LaCeCu2O2S2 (No. 99) by r2SCAN => La 5d orbital occupancy per atom 1.3, band center ε_5d − E_VBM of occupied La states -5.22 eV, La 4f orbital occupancy per atom 0.2, band center ε_4f − E_VBM of occupied La states -4.21 eV, Ce 5d orbital occupancy per atom 1.3, band center ε_5d − E_VBM of occupied Ce states -5.22 eV
Mn3As (No. 139) by r2SCAN => Mn 3d orbital occupancy per atom 5.7, band center ε_3d − EF of occupied Mn states -2.97 eV, As 4s orbital occupancy per atom 1.7, band center ε_4s − EF of occupied As states -12.39 eV, As 4p orbital occupancy per atom 4.1, band center ε_4p − EF of occupied As states -4.94 eV